Simulation summary

crystal, space group, functional, result
Bi2MgO6, P42/mnm, r2SCAN, electron DOS mass m_de 0.18 mₑ; N_c at 300 K 1.9e+18 per cm³; gap to the next-higher conduction band 2.00 eV; hole effective mass m_p* 1.7 mₑ; m_dh* 1.6 mₑ; effective DOS N_v (T = 300 K) 5.3e+19 per cm³
CrRhAs, P-62m, r2SCAN, DOS(E_F) 0.35 per eV per atom
La3Rh4Zn7, C2/m, r2SCAN, CIELAB lightness 79; redness (a*) 0.00; b* (CIELAB color) 1; chroma (C*_ab) 1
Sr2Ga3Al4Si, P-4m2, r2SCAN, E_f -0.4 eV per atom